- HfTiAu2 (P4mm): r2SCAN-L calculated band gap 0.00 eV
- ordered Mg0.25Cd0.5Zn0.25O (P3m1): r2SCAN volume 14.0 Å³ per atom
- ordered Cd0.25Hg0.75Te (P-4m2): PBEsol formation energy -0.20 eV per atom
- SrSn4Se2S3 (Immm): r2SCAN volume 26.5 Å³ per atom
- Ag2AlBS4 (I-4): MVS electron effective mass 0.42 electron masses
- MoVC (Cmmm): PET-MAD-S 1.6 (machine-learned potential) volume 11.9 Å³ per atom
- KBC (P-6m2): PBEsol+D3(BJ) elastic constant C44 52.59 GPa, Poisson's ratio (Hill average) 0.184, longitudinal speed of sound in a polycrystal 9.393 km/s, transverse speed of sound in a polycrystal 5.844 km/s, elastic Debye temperature 860.6 K
- Li2YSbTe3Se (Pm): r2SCAN static dielectric constant 46.2
- Ta-Nb-W-Mo compound Ta2NbWMo2 (Cmmm): LDA+SOC density of states within about 0.2 eV of the Fermi level 0.608 states/eV per atom
- Zn4OTe3 (P-43m), (001)-plane biaxial strain: +1.5%: PET-OMAD-S (machine-learned potential) (remark: without LO-TO splitting) highest zone-center phonon 338 cm⁻¹
- Y-Ru-Zn compound Y2RuZn2 (I4/mmm): LDA (VWN) calculated band gap 0.00 eV
- ordered GaP0.8As0.2 (Imm2): r2SCAN density 4.388 g/cm³, mean distance to the nearest neighbour 2.367 Å, lattice constant a 3.886 Å, lattice constant b 19.42 Å, lattice constant c 5.489 Å, mean distance from the Ga site to its 4 nearest neighbours 2.379 Å